Computed values

Within r²SCAN + spin-orbit coupling, valence-band holes in monoclinic MoCaO4 (space group C2/m, #12) (remark: The holes are so heavy that they may hop rather than move in bands, which the calculation assumes) is found to have a S (600 K, doping 1e+18 cm⁻³) of 843 μV K⁻¹, a S (600 K, doping 1e+19 cm⁻³) of 645 μV K⁻¹, a S (600 K, doping 1e+20 cm⁻³) of 447 μV K⁻¹ and a S (600 K, doping 1e+21 cm⁻³) of 253 μV K⁻¹.